{"compound": "La5Rh2In2", "space_group": "Cmce", "method": "r2SCAN meta-GGA", "occupation n_5d per La atom": 2.1, "centre of gravity of the occupied La 5d states with respect to the Fermi energy [eV]": -1.76, "occupation n_4f per La atom": 0.2, "centre of gravity of the occupied La 4f states with respect to the Fermi energy [eV]": -1.60, "occupation n_4d per Rh atom": 8.3, "centre of gravity of the occupied Rh 4d states with respect to the Fermi energy [eV]": -2.51}
{"compound": "V3PdN", "space_group": "Cmcm", "method": "r2SCAN meta-GGA", "occupation n_3d per V atom": 3.8, "centre of gravity of the occupied V 3d states with respect to the Fermi energy [eV]": -2.04, "occupation n_4d per Pd atom": 9.1, "centre of gravity of the occupied Pd 4d states with respect to the Fermi energy [eV]": -4.01, "occupation n_2p per N atom": 4.1, "centre of gravity of the occupied N 2p states with respect to the Fermi energy [eV]": -6.36}
{"compound": "Cs3In2F9", "space_group": "P-3m1", "method": "r2SCAN meta-GGA", "occupation n_2p per F atom": 5.7, "barycentre of the filled part of the F 2p band referenced to the valence band edge E_v [eV]": -1.13}
{"compound": "C12H9Cl2N3O4", "space_group": "P-1", "method": "r²SCAN+rVV10", "occupation n_2p per N atom": 3.9, "barycentre of the filled part of the N 2p band referenced to the valence band edge E_v [eV]": -5.05, "occupation n_3p per Cl atom": 5.0, "barycentre of the filled part of the Cl 3p band referenced to the valence band edge E_v [eV]": -3.23}
{"compound": "Nb2V3Ni", "space_group": "R-3m", "method": "r2SCAN meta-GGA", "occupation n_4d per Nb atom": 4.3, "centre of gravity of the occupied Nb 4d states with respect to the Fermi energy [eV]": -1.96, "occupation n_3d per V atom": 4.0, "centre of gravity of the occupied V 3d states with respect to the Fermi energy [eV]": -1.66, "occupation n_3d per Ni atom": 8.7, "centre of gravity of the occupied Ni 3d states with respect to the Fermi energy [eV]": -2.66}
{"compound": "1T-Sc2CCl2", "method": "r²SCAN+rVV10", "occupation n_3d per Sc atom": 1.7, "occupation n_2p per C atom": 3.6, "barycentre of the filled part of the C 2p band referenced to the valence band edge E_v [eV]": -0.94, "occupation n_3p per Cl atom": 5.4, "barycentre of the filled part of the Cl 3p band referenced to the valence band edge E_v [eV]": -3.79}
{"compound": "VCo2Ni8", "space_group": "C2/m", "method": "r2SCAN meta-GGA", "occupation n_3d per V atom": 3.9, "centre of gravity of the occupied V 3d states with respect to the Fermi energy [eV]": -2.74, "occupation n_3d per Co atom": 7.7, "centre of gravity of the occupied Co 3d states with respect to the Fermi energy [eV]": -2.96, "occupation n_3d per Ni atom": 8.8, "centre of gravity of the occupied Ni 3d states with respect to the Fermi energy [eV]": -2.34}
{"compound": "RhIrP", "space_group": "F-43m", "method": "r2SCAN meta-GGA", "occupation n_4d per Rh atom": 8.2, "centre of gravity of the occupied Rh 4d states with respect to the Fermi energy [eV]": -3.10, "occupation n_5d per Ir atom": 7.9, "centre of gravity of the occupied Ir 5d states with respect to the Fermi energy [eV]": -3.35, "occupation n_3p per P atom": 3.3, "centre of gravity of the occupied P 3p states with respect to the Fermi energy [eV]": -6.29}
{"compound": "BaPb2(CO3)2F2", "space_group": "R-3m", "method": "r²SCAN+rVV10", "occupation n_5p per Ba atom": 6.0, "barycentre of the filled part of the Ba 5p band referenced to the valence band edge E_v [eV]": -10.36, "occupation n_6s per Pb atom": 1.9, "barycentre of the filled part of the Pb 6s band referenced to the valence band edge E_v [eV]": -4.82, "occupation n_6p per Pb atom": 0.9, "barycentre of the filled part of the Pb 6p band referenced to the valence band edge E_v [eV]": -3.28}
{"compound": "Ba3CuSn3", "space_group": "C2/m", "method": "r2SCAN meta-GGA", "occupation n_5p per Ba atom": 6.0, "centre of gravity of the occupied Ba 5p states with respect to the Fermi energy [eV]": -13.86, "occupation n_3d per Cu atom": 9.8, "centre of gravity of the occupied Cu 3d states with respect to the Fermi energy [eV]": -2.49, "occupation n_5s per Sn atom": 1.6, "centre of gravity of the occupied Sn 5s states with respect to the Fermi energy [eV]": -6.89}
{"compound": "Rb2Cd2TeO6", "space_group": "C2/m", "method": "r2SCAN meta-GGA", "occupation n_4p per Rb atom": 6.0, "barycentre of the filled part of the Rb 4p band referenced to the valence band edge E_v [eV]": -9.89, "occupation n_4d per Cd atom": 9.9, "barycentre of the filled part of the Cd 4d band referenced to the valence band edge E_v [eV]": -6.49, "occupation n_5s per Te atom": 0.7, "barycentre of the filled part of the Te 5s band referenced to the valence band edge E_v [eV]": -9.02}
{"compound": "CoSb2F12", "space_group": "P-1", "method": "r²SCAN+U+rVV10", "occupation n_3d per Co atom": 7.1, "barycentre of the filled part of the Co 3d band referenced to the valence band edge E_v [eV]": -1.98, "occupation n_5s per Sb atom": 0.6, "barycentre of the filled part of the Sb 5s band referenced to the valence band edge E_v [eV]": -8.61, "occupation n_5p per Sb atom": 0.8, "barycentre of the filled part of the Sb 5p band referenced to the valence band edge E_v [eV]": -5.22}
{"compound": "TlSeO2F", "space_group": "P21/m", "method": "r²SCAN+rVV10", "occupation n_6s per Tl atom": 1.9, "barycentre of the filled part of the Tl 6s band referenced to the valence band edge E_v [eV]": -2.48, "occupation n_6p per Tl atom": 0.5, "barycentre of the filled part of the Tl 6p band referenced to the valence band edge E_v [eV]": -3.27, "occupation n_4p per Se atom": 2.1, "barycentre of the filled part of the Se 4p band referenced to the valence band edge E_v [eV]": -5.14}
{"compound": "Rb3NaMnCl6", "space_group": "R-3m", "method": "r²SCAN+U+rVV10", "occupation n_4p per Rb atom": 6.0, "barycentre of the filled part of the Rb 4p band referenced to the valence band edge E_v [eV]": -9.70, "occupation n_3d per Mn atom": 5.2, "barycentre of the filled part of the Mn 3d band referenced to the valence band edge E_v [eV]": -2.72, "occupation n_3p per Cl atom": 5.7, "barycentre of the filled part of the Cl 3p band referenced to the valence band edge E_v [eV]": -1.94}
{"compound": "LaCu2AlS4", "space_group": "I222", "method": "r2SCAN meta-GGA", "occupation n_5d per La atom": 1.7, "occupation n_4f per La atom": 0.2, "barycentre of the filled part of the La 4f band referenced to the valence band edge E_v [eV]": -3.26, "occupation n_3d per Cu atom": 9.7, "barycentre of the filled part of the Cu 3d band referenced to the valence band edge E_v [eV]": -2.79, "occupation n_3p per Al atom": 1.6}
{"compound": "Sc4PdTe", "space_group": "Pnma", "method": "r2SCAN meta-GGA", "occupation n_5p per Te atom": 4.6, "centre of gravity of the occupied Te 5p states with respect to the Fermi energy [eV]": -4.54}
{"compound": "LiAmCl4", "space_group": "I41/a", "method": "r2SCAN meta-GGA", "occupation n_6d per Am atom": 1.7, "occupation n_5f per Am atom": 6.2, "barycentre of the filled part of the Am 5f band referenced to the valence band edge E_v [eV]": -0.64, "occupation n_3p per Cl atom": 5.4, "barycentre of the filled part of the Cl 3p band referenced to the valence band edge E_v [eV]": -2.39}
{"compound": "Cs3AcPu2S6", "space_group": "C2/m", "method": "r²SCAN+rVV10", "occupation n_5f per Pu atom": 5.3, "barycentre of the filled part of the Pu 5f band referenced to the valence band edge E_v [eV]": -0.62, "occupation n_3p per S atom": 4.8, "barycentre of the filled part of the S 3p band referenced to the valence band edge E_v [eV]": -2.56}
{"compound": "NH4In(C2O4)2·2H2O", "space_group": "P6_222", "method": "r²SCAN+rVV10", "occupation n_5p per In atom": 0.8, "barycentre of the filled part of the In 5p band referenced to the valence band edge E_v [eV]": -5.42, "occupation n_2p per C atom": 1.9, "barycentre of the filled part of the C 2p band referenced to the valence band edge E_v [eV]": -6.10, "occupation n_2p per O atom": 4.7, "barycentre of the filled part of the O 2p band referenced to the valence band edge E_v [eV]": -2.99}
{"compound": "V9O22", "space_group": "P1", "method": "r²SCAN+U", "occupation n_3d per V atom": 2.9, "barycentre of the filled part of the V 3d band referenced to the valence band edge E_v [eV]": -4.57, "occupation n_2p per O atom": 4.7, "barycentre of the filled part of the O 2p band referenced to the valence band edge E_v [eV]": -3.81}
{"compound": "C14H14BrNO5", "space_group": "P2_1", "method": "r²SCAN+rVV10", "occupation n_2p per N atom": 1.9, "barycentre of the filled part of the N 2p band referenced to the valence band edge E_v [eV]": -8.62, "occupation n_4p per Br atom": 5.0, "barycentre of the filled part of the Br 4p band referenced to the valence band edge E_v [eV]": -2.50}
{"compound": "NdPtIn", "space_group": "P-62m", "method": "r2SCAN meta-GGA", "occupation n_5p per In atom": 2.1, "centre of gravity of the occupied In 5p states with respect to the Fermi energy [eV]": -2.59}
{"compound": "columbite FeNb2O6", "method": "r²SCAN+U", "occupation n_3d per Fe atom": 6.1, "barycentre of the filled part of the Fe 3d band referenced to the valence band edge E_v [eV]": -3.53, "occupation n_4d per Nb atom": 2.5, "barycentre of the filled part of the Nb 4d band referenced to the valence band edge E_v [eV]": -5.50, "occupation n_2p per O atom": 4.9, "barycentre of the filled part of the O 2p band referenced to the valence band edge E_v [eV]": -4.33}
{"compound": "HfMnAl", "space_group": "Imma", "method": "r2SCAN meta-GGA", "occupation n_5d per Hf atom": 3.1, "centre of gravity of the occupied Hf 5d states with respect to the Fermi energy [eV]": -1.78, "occupation n_3d per Mn atom": 5.6, "centre of gravity of the occupied Mn 3d states with respect to the Fermi energy [eV]": -2.83, "occupation n_3p per Al atom": 2.6, "centre of gravity of the occupied Al 3p states with respect to the Fermi energy [eV]": -3.16}